Calculated properties

## Ir(111), with a quarter layer of O in fcc hollows (2×2), surface Ir atom (bonded to H and 9 Ir; 1.2 Å below the adsorbate-free surface's top heavy atom) beside intact adsorbed SiHMe3, coverage 0.98 per nm²
PBEsol ΔSCF on r2SCAN+rVV10 geometries results
remark: its lab check passed, but had no case like this; at best metastable, as a reacted form is lower
core-level Ir 4f7/2 binding energy (from the Fermi level, calibrated to one measured line): 60.47 eV
core-level Ir 4f7/2 binding-energy shift (relative to the substrate's own line): -0.34 eV